Calculated properties

crystal; symmetry; functional; result
CaYMg2Au4 intermetallic; No. 123; DFT-r2SCAN; formation energy -0.74 eV/atom
lead cadmium chloride (PbCdCl4); No. 12; r2SCAN+rVV10 shifted to the HSE06 gap; "onset of direct absorption at 1 per μm 4.82 eV; computed onset above band gap 0.35 eV; onset of direct absorption at 10 per μm 5.10 eV; direct absorption at 589 nm 0.00 per μm; efficiency of an ideal solar cell 0.5 μm thick by direct absorption 0.0 %"